clean (010) face of orthorhombic NiSi (Pnma, shortest axis b), surface Si atom (bonded to 4 Ni and Si, and to C of the adsorbate; 0.1 Å above the adsorbate-free surface's top heavy atom) beside reacted EtCOOH (split into C3H5O (on Ni and Si) and OH (on Si)), surface coverage 0.89 nm⁻² | r2SCAN+rVV10 (remark: the thin slab distorts; the surface is metastable, as it has a lower form; other products may be lower) | distance from Si to its nearest bonded Ni neighbour: 2.24 angstrom | largest bonded Si–Ni distance: 2.50 angstrom | bonded Si–Si distance: 2.58 angstrom | Si–C bond length to the adsorbate: 1.86 angstrom